First-principles data

free-standing Hf₀.₅Zr₀.₅O₂ slab (parent phase: monoclinic P21/c, orientation: (110), cation layers: 8), alternating Hf and Zr planes, 3 NH₃ adsorbed per 38 Å² cell on each surface
functional: LDA on r2SCAN+rVV10 geometries
remark: not checked against measurements
surface energy γ (mean of both faces, relative to the crystal and free NH3 at 0 K): 0.02 J/m2
formation energy relative to monoclinic P21/c bulk and gas-phase NH₃ at 0 K: 5.4 meV per cation
relative energy of the parent bulk polymorph, referenced to bulk monoclinic P21/c: 0.3 meV per cation
E_ads per NH₃ on the clean slab (negative if exothermic): -1.289 eV